Compound  Case  Method  Remark  Result
Ge–Ge bond oxidation by H₂O₂ in water (Ge(SiH₃)₂(OH)-GeH₃ cluster model of SiGe)  etchant conc. 1 M, single-step oxidation, 3 added explicit H₂O  ωB97M-V/SMD//B3LYP-D4  this method missed its lab check; probably too high, as this functional overestimates saddles with a long O-O bond  electronic energy of the transition state relative to the separated reactants (2 Ge-O bonds form, Ge-Ge breaks, O-O breaks and 2 H transfers) 107.3 kJ/mol
H₃O⁺-promoted acid hydrolysis of the Si-F bond of the halogen-etched Si model cluster Si(SiH₃)₃-F in water  with 3 extra water molecules treated explicitly, 1 mol L⁻¹ etchant, direct pathway involving no adduct  ωB97M-V/SMD//B3LYP-D4  this method missed its lab check; no saddle was found, so a constrained structure stands in for it; a structure keeps a stray imaginary mode; probably too high, as the hydronium must stay beside the bond  electronic energy of the transition state relative to the separated reactants (Si-O forms, Si-F breaks and 2 H transfers) 33.6 kJ/mol
wet-chemical step in which aqueous OH⁻ breaks the Si-Cl bond on post-halogen-etch silicon (modeled as the cluster SiH₂(SiH₃)-Cl)  with 3 extra water molecules treated explicitly, 1 mol L⁻¹ etchant, direct pathway involving no adduct  ωB97M-V/SMD//B3LYP-D4  this method missed its lab check; no saddle was found, so a constrained structure stands in for it  electronic energy of the transition state relative to the separated reactants (Si-O forms, Si-Cl breaks and H transfer) -21.8 kJ/mol
peracetic acid-mediated oxidation of the Ge–H bond of GeH₂(SiH₃)-H (a molecular model of SiGe) in water  etchant conc. 1 M, single-step oxidation, 3 added explicit H₂O  ωB97M-V/SMD//B3LYP-D4  this method missed its lab check; probably too high, as this functional overestimates saddles with a long O-O bond  electronic energy of the transition state relative to the separated reactants (Ge-O forms, H-O forms, Ge-H breaks and O-O breaks) 93.2 kJ/mol
aqueous oxidation of the Ge-H bond of GeH(GeH3)2-H (a cluster model of germanium) by H2O2 with HF  3 extra explicit H2O, preassociated etchant at 1 mol/L, concerted oxidation  ωB97M-V/SMD//B3LYP-D4  this method missed its lab check; probably too high, as this functional overestimates saddles with a long O-O bond  electronic energy of the transition state relative to the separated reactants (Ge-O forms, H-O forms, Ge-H breaks, O-O breaks and H transfer) 102.9 kJ/mol
oxidation of the Si–H bond in the SiGeSn cluster model Si(SiH₃)(SnH₃)(OH)–H by H₂O₂ in aqueous solution  etchant conc. 1 M, single-step oxidation, 3 added explicit H₂O  ωB97M-V/SMD//B3LYP-D4  this method missed its lab check; probably too high, as this functional overestimates saddles with a long O-O bond  electronic energy of the transition state relative to the separated reactants (Si-O forms, H-O forms, Si-H breaks, O-O breaks and 3 H transfers) 116.3 kJ/mol
aqueous oxidation of the Ge-Ge bond of GeH3-GeH3 (a cluster model of germanium) by H2O2  etchant conc. 1 M, single-step oxidation, 3 added explicit H₂O  ωB97M-V/SMD//B3LYP-D4  this method missed its lab check; probably too high, as this functional overestimates saddles with a long O-O bond  electronic energy of the transition state relative to the separated reactants (2 Ge-O bonds form, Ge-Ge breaks, O-O breaks and 4 H transfers) 137.5 kJ/mol
oxidation of the Ge–H bond in the SiGe cluster model GeH₂(SiH₃)–H by H₂O₂ in aqueous solution  etchant conc. 1 M, single-step oxidation, 3 added explicit H₂O  ωB97M-V/SMD//B3LYP-D4  this method missed its lab check; probably too high, as this functional overestimates saddles with a long O-O bond  electronic energy of the transition state relative to the separated reactants (Ge-O forms, H-O forms, Ge-H breaks, O-O breaks and 4 H transfers) 131.1 kJ/mol
Ge–H bond oxidation in GeH₃-H by aqueous peracetic acid (PAA)  etchant conc. 1 M, single-step oxidation, 3 added explicit H₂O  ωB97M-V/SMD//B3LYP-D4  this method missed its lab check; probably too high, as this functional overestimates saddles with a long O-O bond  electronic energy of the transition state relative to the separated reactants (Ge-O forms, H-O forms, Ge-H breaks and O-O breaks) 102.3 kJ/mol
peracetic acid-mediated oxidation of the Ge–H bond of Ge(SiH₃)₂(OH)-H (a molecular model of SiGe) in water  etchant conc. 1 M, single-step oxidation, 3 added explicit H₂O  ωB97M-V/SMD//B3LYP-D4  this method missed its lab check; probably too high, as this functional overestimates saddles with a long O-O bond  electronic energy of the transition state relative to the separated reactants (Ge-O forms, H-O forms, Ge-H breaks, O-O breaks and 2 H transfers) 78.7 kJ/mol
the aqueous oxidation of the Ge-H bond of GeH(SiH3)(OH)-H (a cluster model of SiGe) by peracetic acid  3 further explicit waters, etchant at 1 mol/L, one-step oxidation  ωB97M-V/SMD//B3LYP-D4  this method missed its lab check; probably too high, as this functional overestimates saddles with a long O-O bond  electronic energy of the transition state relative to the separated reactants (Ge-O forms, H-O forms, Ge-H breaks and O-O breaks) 79.7 kJ/mol
aqueous cleavage of the Si-Cl bond of Si(SiH3)3-Cl (a cluster model of silicon after a halogen's etch) by water (helped by F⁻)  with 3 extra water molecules treated explicitly, 1 mol L⁻¹ etchant, direct pathway involving no adduct  ωB97M-V/SMD//B3LYP-D4  this method missed its lab check; no saddle was found, so a constrained structure stands in for it  electronic energy of the transition state relative to the separated reactants (Si-O forms, Si-Cl breaks and H transfer) -26.5 kJ/mol